First-principles data

formula; space group; functional; remark; result
rhombohedral NaLuSeS; R3m, No. 160; r²SCAN; -; calculated energy gap 2.38 eV
NaAlSn2P4; I-4; HSE06; -; calculated energy gap 1.46 eV
Bi2Ga4O9; Pbam; r²SCAN; -; E_form -1.82 eV per atom
tetragonal ScCu2Si2; I4/mmm, No. 139; r2SCAN+rVV10; -; E_form -0.54 eV per atom
NaAu2Bi; P6/mmm; r2SCAN+rVV10; -; E_form 0.10 eV per atom
YThB2N2; Amm2; PBEsol; -; "ρ_ph(300 K) along the most conductive axis 5.79 micro-ohm cm; electrical resistivity anisotropy ratio (max/min) 13.09; phonon-limited electrical resistivity at 77 K from the Ziman formula 0.55 micro-ohm cm; phonon-limited temperature coefficient of resistivity α (300 K) 0.51 % per K; Drude relaxation time at 300 K 21.5 fs; Drude plasma frequency ω_p from PBEsol 4.92 eV"
RbHClF; Cm; r²SCAN; without LO-TO splitting; highest optical phonon frequency at Γ 2626 cm⁻¹
Ti2O3S; C2; r2SCAN, harmonic; -; "minimum optical phonon frequency at q = 0 (r2SCAN, imaginary given as negative) 29 cm⁻¹; highest q = 0 phonon frequency from the analytic part of the r2SCAN dynamical matrix 1027 cm⁻¹; min. cell-doubling phonon freq. (r2SCAN, imaginary as negative) -31 cm⁻¹; frequency of the leading phonon instability in r²SCAN (negative, 0 if no mode is unstable) -31 cm⁻¹; highest r2SCAN phonon frequency 1030 cm⁻¹"
monoclinic TaNbTe6; Pm, No. 6; r2SCAN+rVV10; -; average volume per atom 28.0 A^3/atom
tetragonal La2AlO3N; I4mm, No. 107; r²SCAN; -; net magnetization 0.00 μ_B/atom
hexagonal ThCd3; P6_3/mmc, No. 194; r²SCAN; -; electrical resistivity at 300 K 41.1 micro-ohm cm
monoclinic NaTiO(PO4); Cc, No. 9; HSE06; -; calculated E_g (direct) 4.84 eV